Simulation summary

Cu₂TeSe (#187), biaxial ε∥ = -2%, (0001) plane | revPBE | min. optical phonon freq. at Γ (imag. as negative): 91.22 cm-1
K₂HCl (#127), lattice fixed to that of Tl₂HCl | DFT-r2SCAN | computed band-gap energy: 3.85 eV
Ti₄C₃N (#221) | DFT-r2SCAN | DOS within ~0.2 eV of EF: 0.199 states/eV per atom
YGa2InN4 (P2/m) | GW (G0W0 from PBE) | computed min. direct gap: 0.643 eV
ZnGa2S4 (Aem2) | PET-OMAD-S (machine-learned potential) | V/N: 20.4 Å^3/atom
CdNi₃O₄ (#221) | DFT-PBE (remark: doubtful: it includes the strain energy of another functional's geometry) | enthalpy of formation: -0.46 eV atom⁻¹
IrCu2Al3 (Fmm2) | DFT-r2SCAN | DOS within ~0.2 eV of EF: 0.306 states/eV per atom
Zr₂SiGe (#47), lattice fixed to that of Ti₂SiGe | DFT-PBEsol | min. optical phonon freq. at Γ (imag. as negative): 129.6 cm-1
Cd₂MnZnS₄ (#8) | HSEsol | net magnetic moment μ: 0.62 Bohr magnetons per atom
CdZnO₂ (#156), lattice fixed to that of MgZnO₂ | HSEsol | computed min. direct gap: 1.435 eV
Na₃Cl₂Br (#187), biaxial ε∥ = -3%, (0001) plane | DFT-PBEsol | static εr: 6.0
chalcopyrite AgAlTe₂, uniaxial [100] strain of -1.5% | DFT (LDA) (remark: doubtful) | static εr: 10.9